Calculated properties

Within PBE, ScCuMn2S4 in P4/mmm is found to have a net magnetization of 0.32 μB/atom. A sheet of VSe2 (+0.5% uniaxial strain along a shortest lattice vector) was studied in PBE (remark: not the ground state), where its work function Φ equals 5.01 eV. Sn4S5Se3 in P3m1 was studied in PET-MAD-S 1.6+D3(BJ) (machine-learned potential), where its Hill shear modulus equals 21.61 GPa, its isotropic Young's modulus in the Voigt–Reuss–Hill (VRH) scheme equals 54.51 GPa, its stiffness matrix element C11 equals 119.0 GPa, its stiffness matrix element C12 equals 42.56 GPa, its stiffness matrix element C13 equals 12.63 GPa and its stiffness matrix element C33 equals 36.88 GPa. Sb4Bi3Br3 in C2/m (at p = 1 GPa) was studied in r2SCAN (remark: doubtful), where its DOS within ~0.2 eV of EF equals 0.414 states/eV per atom. Within PBE, Cs2NiAuF6 in Fm-3m (remark: doubtful) is found to have a DOS within ~0.2 eV of EF of 0.163 states/eV per atom and a spin polarization ratio near the Fermi energy of 88.67 %. MgNi3O4 in R-3m was studied in PW91, where its net magnetization equals 0.00 μB/atom. Within PBEsol, GaAl3O6 in R3 is found to have a static dielectric constant ε0 of 11.3. Within PET-MAD-S 1.6 (machine-learned potential), TiGe2O6 in C2 (+1.5% uniaxial strain along [001]) is found to have a V/N of 15.3 Å3/atom.